Compound	Space group	System	Theory	Remark	Result
Br⁻ formation from gaseous NFBr by electron-induced ion-pair dissociation, leaving NF⁺	-	-	r²SCAN-D4//ωB97X-D3(BJ)	not checked against measurements	thermochemical threshold energy at 0 K 10.75 eV
gallium arsenide	F-43m, cubic	ordered alloy formed by replacing 1 out of every 8 Ga atoms with C, neutral Ga7CAs8 cell of symmetry F-43m, in tension along [111], other stresses relaxed	PBEsol	-	true tensile stress (at 1% tensile strain) 1.15 GPa; true tensile stress (at 2.5% tensile strain) 2.80 GPa; true tensile stress (at 5% tensile strain) 5.21 GPa; true tensile stress (at 6.2% tensile strain) 6.04 GPa; true tensile stress (at 7.5% tensile strain) 6.62 GPa; true tensile stress (at 10% tensile strain) 7.33 GPa
electron-impact ion-pair formation from gas-phase SiCl2(NH2)2 yielding SiCl2(NH2)⁺ and NH2⁻	-	-	ωB97M-V//ωB97X-D3(BJ)	not checked against measurements	thermochemical threshold energy at 0 K 11.03 eV
SiICH2CHCH2 adsorbed on Ni/Si-terminated NiSi(111)	-	-	rev-vdW-DF2	this method missed its lab check; the surface itself rearranges	formation energy (against CH4(g), SiH4(g), HI(g) and H2(g)) -0.12 eV
gaseous SiEt(OMe)2	-	name: ethyldimethoxosilicon	binary-encounter-Bethe (BEB) theory on Hartree-Fock orbitals with an ωB97M-V threshold	not checked against measurements	electron-impact ionization rate coefficient (Maxwellian electrons, kT = 2 eV) 6e-16 m³/s; electron-impact ionization rate coefficient (Maxwellian electrons, kT = 3 eV) 3.5e-15 m³/s; electron-impact ionization rate coefficient (Maxwellian electrons, kT = 5 eV) 2.1e-14 m³/s; electron-impact ionization rate coefficient (Maxwellian electrons, kT = 10 eV) 1.1e-13 m³/s
rock salt magnesium oxide	-	O-site C, in its lowest form at each charge	HSE06	not checked against measurements	change in formation energy at a hydrostatic volume change of -1.5% (charge -2, Fermi level at the valence band top) 250 meV; change in formation energy at a hydrostatic volume change of +1.5% (charge -2, Fermi level at the valence band top) -247 meV; change in formation energy at -2% biaxial strain in the (001) plane in the most favourable orientation (charge -2, Fermi level at the valence band top) 335 meV; change in formation energy at +2% biaxial strain in the (001) plane in the most favourable orientation (charge -2, Fermi level at the valence band top) -517 meV; change in formation energy at -1% strain under uniaxial stress along [110] in the most favourable orientation (charge -2, Fermi level at the valence band top) 41 meV; change in formation energy at +1% strain under uniaxial stress along [110] in the most favourable orientation (charge -2, Fermi level at the valence band top) -199 meV
bare Mo(110)	-	reaction MoO2Cl2 → MoO2Cl* + Cl* at a full inhibitor layer of diethyl sulfide (bound by Et2S → C2H5S* + C2H5*; 2.6 per nm²), 1.54 nm² cell, gas at 10 Pa	transition-state theory on rev-vdW-DF2//r²SCAN+rVV10	not checked against measurements; the inhibitors move aside, over an unknown barrier; the product can fall back, so it assumes a further step that takes 1 s; with estimated vibrations	log10 of the net rate per site in s⁻¹, ignoring competing reactions (250 °C) -5.3; log10 of the net rate per site in s⁻¹, ignoring competing reactions (400 °C) -4.1; log10 of the net rate per site in s⁻¹, ignoring competing reactions (550 °C) -3.4
isolated Xe⁰–Bi⁰ atom pair	-	lowest electronic state found, relative to the separate atoms	scalar-relativistic CCSD(T)	not checked against measurements; lacks spin-orbit coupling, which matters here	interaction energy (1.2 Å apart) 179.4 eV; interaction energy (1.3 Å apart) 123.3 eV; interaction energy (1.4 Å apart) 86.25 eV; interaction energy (1.5 Å apart) 61.10 eV; interaction energy (1.6 Å apart) 43.63 eV; interaction energy (1.8 Å apart) 22.50 eV
Zr9Pt11 intermetallic	I4/m, tetragonal	r2SCAN structure	r²SCAN + Boltzmann transport with a constant mean free path	not checked against measurements	transverse orbital magnetoresistance Δρ/ρ (averaged over three axes, with field times mean free path at 100 T nm) 3.9 %; transverse orbital magnetoresistance Δρ/ρ (averaged over three axes, with field times mean free path at 1000 T nm) 89 %; longitudinal orbital magnetoresistance Δρ/ρ (averaged over three axes, with field times mean free path at 100 T nm) 1.8 %; longitudinal orbital magnetoresistance Δρ/ρ (averaged over three axes, with field times mean free path at 1000 T nm) 28 %
amorphous Si3N4 with 4.3 NH2 and 4.3 NH per nm²	-	reaction N-H* + Hf(NEtMe)4 → N-Hf(NEtMe)3* + HNEtMe (Hf(NEtMe)4 = tetrakis(ethylmethylamido)hafnium) at a full inhibitor layer of acetylacetone (enol) (bound by Hacac + NH2* → C5H7O2* + NH3; 3.4 per nm²), less one molecule per cell,, 1.16 nm² cell, gas at 10 Pa	transition-state theory on HSE06-D3(BJ)//r²SCAN+rVV10	not checked against measurements; from a constrained structure, not a true saddle; its edge-sharing tetrahedra may be unusually reactive; one patch of a glass that a learned potential made; the slab has a lower form; with estimated vibrations	log10 of the reaction probability per collision (250 °C) -26.6
self-trapped holes (a peroxide at charge +2) in amorphous InGaZnO4 (cooled at 3 K/ps)	-	on atoms within a few Å of an O site at the top of the valence band, originally bonded to Ga at 1.82 Å, Zn at 1.89 Å, Zn at 1.90 Å, Fermi level at the conduction band minimum, against the perfect film	HISS	a learned potential made the glass; not checked against measurements, and a related check on crystals missed; one site in one model	formation energy (charge +2) 4.23 eV
platinum	Fm-3m, cubic	free-standing (111) nanofilm (thickness 4.98 nm), 22 atomic layers, 300 K, current along [1-21]	r²SCAN on rescaled PBEsol geometries	not checked against measurements	ballistic conductance per width 112 G₀/nm; ballistic conductance per cross-sectional area 1.73 ×10¹⁵ S/m²; ratio to the bulk's ballistic conductance per area 0.838; ratio to the bulk's conductivity (at the same constant relaxation time) 0.734
alpha-cristobalite SiO2 (101) surface carrying 4.9 × 10¹⁴ single silanols/cm²	-	band of the bend of CH bonded to two C and Hf (the 5th highest in wavenumber of 5 such; 3 modes per cell) at the reacting site before the step O-Hf(C5H5)(NMe2)2* → O-HfH(C5H5)(NMe2)* + MeN=CH2 (earlier: HfCp(NMe2)3 binds at O-H and loses NMe2 as HNMe2), 1.6 nm² cell	PBEsol	not checked against measurements	infrared intensity (per cell, field normal to the surface) 48 km/mol
dissociation of adsorbed SiH3F into adsorbed SiH2F and an adsorbed H atom on Si-terminated PtSi(011) (axes b < a < c)	-	-	optB88-vdW//rev-vdW-DF2	the same calculation in rev-vdW-DF2 missed its lab check	activation barrier from the adsorbed reactant 0.47 eV; energy of the transition state relative to the gas-phase reactant 0.16 eV
Ru(PF3)3 adsorbed on Ru/Si-terminated CsCl-type RuSi(110)	-	-	RPBE//rev-vdW-DF2	the same calculation in rev-vdW-DF2 missed its lab check	formation energy (against Ru(s), HF(g), PH3(g) and H2(g)) -4.81 eV
F-43m 3C-SiC with 0.926% Sn occupancy of the C site (4.5×10²⁰ cm⁻³)	-	periodic array of neutral dopants, at the undoped r2SCAN lattice, no spin-orbit coupling	TASK on r²SCAN geometries	not checked against measurements	calculated mean energy of the Sn p level in the gap (above the valence band edge) 0.83 eV; calculated bottom of the Sn p level in the gap (above the valence band edge) 0.77 eV; calculated top of the Sn p level in the gap (above the valence band edge) 0.89 eV; filling of the Sn p level in the gap 100 %; share on Sn of the Sn p level in the gap 32 %